According to DFT (r2SCAN), the Cl<sub>O</sub> defect (site 5 of 7) in Ti<sub>3</sub>LaO<sub>7</sub> (space group P2<sub>1</sub>/m) (1 of 28 replaced) has a lattice constant a of 6.454 Å, a lattice constant b of 3.951 Å, a lattice constant c of 10.51 Å, a mean distance from the doped site to its 3 nearest neighbours of 2.423 Å and a change in volume per atom of 2.292 %.